Simulation summary

## B2 NdHg
r2SCAN results
absolute local spin moment on Nd with SOC included and 4f moments omitted: 0.22 μB
net spin magnetic moment with spin-orbit coupling, excluding 4f moments: 0.47 μB per formula unit

## K3Tb3PaS8 (R-3m)
r²SCAN+rVV10 results
absolute local spin moment on Pa with SOC included and 4f moments omitted: 0.87 μB
net spin magnetic moment with spin-orbit coupling, excluding 4f moments: 0.95 μB per formula unit

## Ra2SmReO6 (Fm-3m)
r2SCAN results
absolute local spin moment on Re with SOC included and 4f moments omitted: 0.85 μB

## CsCl-type PrHg
r2SCAN results
absolute local spin moment on Pr with SOC included and 4f moments omitted: 0.23 μB
net spin magnetic moment with spin-orbit coupling, excluding 4f moments: 0.49 μB per formula unit

## TlSr2NdCu2O7 (Pmm2)
r2SCAN results
absolute local spin moment on Cu with SOC included and 4f moments omitted: 0.49 μB